Q: What does r²SCAN+rVV10//rev-vdW-DF2 give for the reaction CH2CH(CH2)O* + O* → CH2CH(CH)O* + OH* on Mo(321) (remark: the same calculation in rev-vdW-DF2 missed its lab check)?
A: The activation energy Ea (reference: reactants adsorbed separately) is 1.91 eV.

Task: estimate the RPBE//rev-vdW-DF2 result for CHCHCCHO* + O* -> CHCHCCO* + OH* on Ru (10-15).
Answer: activation energy Ea (reference: reactants adsorbed separately) 1.93 eV